First-principles data

Crystal  Symmetry  Theory  Reflectivity difference ΔR between polarisations at λ = 1064 nm [points]
BiLa2Te  R-3m  r2SCAN+rVV10  5